We ran DFT-r2SCAN on a (001)-oriented Ti3Rh2Cd3 surface [P4/mmm] and found that its surface energy σ is 0.8 J/m2.
We ran DFT-r2SCAN on the (110) surface of Co2NbGa [Fm-3m] and found that its surface energy σ is 2.5 J/m2.
When a (101)-oriented chalcopyrite CuGaTe2 surface is calculated with r²SCAN+rVV10, the surface energy σ is 0.6 J/m2.
When the (001) surface of Ni2Ge3O8 [C2/m] is calculated with r²SCAN+U, the surface energy σ is 0.6 J/m2.
We ran DFT-r2SCAN on the (001) surface of WO3 [P21/c] and found that its surface energy σ is 0.4 J/m2.
We ran DFT-r2SCAN on a (001)-oriented MoIr2 surface [Cmcm] and found that its surface energy σ is 2.8 J/m2.
When the (210) surface of Zn4Se3S [P-43m] is calculated with DFT-r2SCAN, the surface energy σ is 0.8 J/m2.
When the (10-11) surface of K4SrI6 [R-3c] is calculated with r²SCAN+rVV10 (remark: perhaps lowered by a distortion), the surface energy σ is 0.2 J/m2.
We ran DFT-r2SCAN on a (023)-oriented Ti4NiC2 surface [Cmcm] (no spin) and found that its surface energy σ is 2.3 J/m2.
We ran DFT-r2SCAN on a (101)-oriented Li2GeN2 surface [I-42d] and found that its surface energy σ is 1.2 J/m2.
When a (010)-oriented LiMnVO4 surface [Cmcm] is calculated with r²SCAN+U, the surface energy σ is 0.6 J/m2.
We ran DFT-r2SCAN on the (0001) surface of Pd4Ag [R-3m] and found that its surface energy σ is 1.3 J/m2.
When a (100)-oriented Mn3GaC surface [Pm-3m] is calculated with DFT-r2SCAN, the surface energy σ is 1.5 J/m2.
We ran DFT-r2SCAN on the (11-20) surface of Ba4IrO6 [R-3c] and found that its surface energy σ is 0.7 J/m2.
We ran DFT-r2SCAN on a (101)-oriented Zr4CoCu surface [I422] and found that its surface energy σ is 1.8 J/m2.
When a (310)-oriented Y2ZnSe4 spinel surface is calculated with DFT-r2SCAN, the surface energy σ is 0.6 J/m2.